a-Ga-Zn-O (cation ratio Ga:Zn = 1:1), O atom (neighbours Ga at 1.85 Å (which has 4 O), Ga at 1.89 Å (4 O), Ga at 1.98 Å (3 O); 3.07 Å from the defect) at an O vacancy (charge 0; the missing O was bonded to 1 Ga and 3 Zn; nearest metals Zn at 1.6 Å, Ga at 1.6 Å, Zn at 1.8 Å, Ga at 3.0 Å and Zn at 3.0 Å) / LAK with a full core hole on r2SCAN geometries (remark: such values missed their lab check; a learned potential made the glass) / O K-edge XAS onset shift vs. the same atom in the defect-free structure -0.39 eV / O K-edge absorption centroid shift relative to the same atom without the defect 0.02 eV
NH3* dissociation to NH2* and H* on the Rh(211) surface with 1.7 preadsorbed EtCp ligands per nm², 1.78 nm² cell / harmonic transition-state theory on rev-vdW-DF2 (remark: this method missed its lab check on clean surfaces' barriers; any barrier to entering the layer is left out) / log10 of the reactive uptake coefficient at 300 °C, excluding site blocking by the layer -1.8